{"formula": "tetragonal SrCaTi2O6", "sg": "I-42m, tetragonal", "case": "neutral Sr-on-Ca antisite (Sr_Ca), 40-atom cell, μ_i = μ_i(pure element)", "xc": "BLYP", "remark": "doubtful: it includes the strain energy of another functional's geometry", "formation energy [eV]": 0.4}
{"formula": "trigonal SrMg2Sb2", "sg": "P-3m1, trigonal", "case": "neutral Sr-on-Mg antisite (Sr_Mg), 30-atom cell, μ_i = μ_i(pure element)", "xc": "MACE-MPA-0 (machine-learned potential)", "formation energy [eV]": 0.0}
{"formula": "4H-ZnS", "sg": "P63mc", "case": "neutral S vacancy (site 1 of 2), 32-atom cell, Zn-rich", "xc": "GGA-PBEsol", "formation energy [eV]": 2.1}
{"formula": "ZrTaC2", "sg": "P4/mmm", "case": "neutral Ta-on-Zr antisite, 32-atom cell, from the pure elements", "xc": "MACE-MPA-0 (machine-learned potential)", "formation energy [eV]": 0.3}